First-principles data

At the HISS level, the (110) surface of Ta5W (P4/mmm) (4.6 Å film) (remark: doubtful) shows a density of states within about 0.2 eV of the Fermi energy of 0.952 states/eV per atom. According to mBEEF, a 2D sheet of TaWS3Te (Cm, monoclinic) (2 layers) has a density of states within about 0.2 eV of the Fermi energy of 0.503 states/eV per atom.